First-principles data

hcp Mg (P63/mmc), +3% biaxial strain in the (10-10) plane / PET-OMAD-S (machine-learned potential) / E_strain 8.035 meV/atom / mean biaxial stress (tension positive) 1.921 GPa
InBP2 (R3m, #160), under biaxial strain of -1% in the (0001) plane / DFT-LDA / DOS within ~0.2 eV of E_F 0.145 states/eV per atom / E_strain 1.665 meV/atom / mean biaxial stress (tension positive) -1.339 GPa
Al4PAs2Sb (Pm, #6), under biaxial strain of -0.75% in the (010) plane / GFN1-xTB (tight binding) / mean atomic volume 22.1 Å3/atom
AgBiCrMoO8 (I-4, #82), -3% biaxial strain in (110), no Poisson relaxation / CHGNet 0.3.0 (machine-learned potential) / E_strain 11.45 meV/atom / mean biaxial stress (tension positive) -5.141 GPa
Ca2AlTaO6 (P4/mmm, #123) / SevenNet-0 (machine-learned potential) / mean atomic volume 11.9 Å3/atom
Mo2SSe3 (P-6m2, #187), +1.5% biaxial strain in (0001), no Poisson relaxation / PBE+D3(BJ) / average nearest-neighbor distance 2.498 Å / d_min(Se–first shell) 2.531 Å / maximum distance from Se to its first-shell neighbors 2.539 Å
BaCaTi2O6 (P4/mmm, #123), under biaxial strain of -1.6% in the (110) plane / DFT (PBE) / cell parameter a 3.940 Å / length of lattice vector c 7.763 Å / theoretical density 5.087 g/cm³ / average nearest-neighbor distance 2.097 Å / d_min(Ti–first shell) 1.881 Å / maximum distance from Ti to its first-shell neighbors 2.001 Å
Zn2SnGeO6 (R3, #146), under biaxial strain of -1.2% in the (0001) plane / PBE+rVV10L / theoretical energy gap 2.22 eV
GaAl4As5 (Imm2), +0.5% uniaxial strain along [001] / DFT (PBE) / theoretical min. direct gap 1.343 eV
Ta2AsP (P-6m2, #187), P-6m2 chemical order, 25% hetero-pairs / DFT (PBE) / cell parameter a 3.367 Å / length of lattice vector c 6.826 Å / theoretical density 11.59 g/cm³ / average nearest-neighbor distance 2.563 Å
Co3Pd (C2/m, #12), FM state / r2SCAN meta-GGA / magnetic moment 1.48 Bohr magnetons per atom
NiS3 (Pmmm, #47) / PET-OMat-S (machine-learned potential) / enthalpy of formation 0.19 eV atom⁻¹
TiMo3S7Se (P3m1) / PBE+D3(BJ) / enthalpy of formation -1.02 eV atom⁻¹
GeSi5C6 (P31m, #157), under biaxial strain of -0.5% in the (10-10) plane / DFT-LDA / average electron effective mass 0.34 mₑ
ScTaCl8 (P2, #3), [010]–[100] shear strain: +6.75% / PBE+D3(BJ) (remark: doubtful) / directionally averaged hole effective mass (harmonic mean) 2.151 mₑ
Mg4NSbBr2 (I-4m2) / SevenNet-0 (machine-learned potential) (remark: without LO-TO splitting) / ω_max(Γ) 655 cm^-1